First-principles data

Q: What does r2SCAN + spin-orbit coupling give for BaAlGeF (P4/nmm, tetragonal) (r2SCAN-relaxed structure)?
A: The mean Fermi velocity is 4.61 ×10⁵ m/s.

Task: estimate the LAK result for D022 TaGa₃ (r2SCAN-relaxed structure).
Answer: mean Fermi velocity 5.41 ×10⁵ m/s

Q: What does DFT (PBEsol) give for SrCd₂Ga₂ (I4/mmm, tetragonal) (r2SCAN-relaxed structure)?
A: The mean Fermi velocity is 9.39 ×10⁵ m/s.

Q: What does DFT (PBEsol) give for YAuPb (F-43m) (r2SCAN structure) (remark: its Fermi surface is small, so slight doping could change this greatly; it has a gap, or nearly one, in some functional, so may be no metal)?
A: The mean Fermi velocity is 2.49 ×10⁵ m/s.

Task: estimate the r2SCAN + spin-orbit coupling result for Zr₂PdH₂ (I4/mmm, tetragonal) (r2SCAN-relaxed structure).
Answer: mean Fermi velocity 4.47 ×10⁵ m/s

Task: estimate the LAK result for NiSi2 (Fm-3m) (r2SCAN structure).
Answer: mean Fermi velocity 7.93 ×10⁵ m/s

Task: estimate the r2SCAN meta-GGA result for PbTaSe₂ (P6̄m2, hexagonal) (r2SCAN-relaxed structure) (remark: the lattice has imaginary phonons at 295 K in one or more functionals).
Answer: mean Fermi velocity 7.72 ×10⁵ m/s

Task: estimate the HSE06 hybrid DFT result for B2 ScCd (Pm3̄m, cubic) (r2SCAN-relaxed structure).
Answer: mean Fermi velocity 6.21 ×10⁵ m/s

Task: estimate the DFT (PBEsol) result for BiPtSe (P2₁3, cubic) (r2SCAN-relaxed structure).
Answer: mean Fermi velocity 5.10 ×10⁵ m/s

Q: What does DFT (PBEsol) give for Lu₄Ni₁₃C₄ (Cmmm, orthorhombic) (DFT-r2SCAN optimised structure, c0 < a0 < b0)?
A: The mean Fermi velocity is 2.29 ×10⁵ m/s.

Q: What does LAK give for Sr₂Au₆Ga₃ (R3̄c, rhombohedral) (r2SCAN-relaxed structure)?
A: The mean Fermi velocity is 6.34 ×10⁵ m/s.

Q: What does HSE06 hybrid DFT give for Li₁₃Sn₅ (P3̄m1, trigonal) (r2SCAN-relaxed structure)?
A: The mean Fermi velocity is 8.77 ×10⁵ m/s.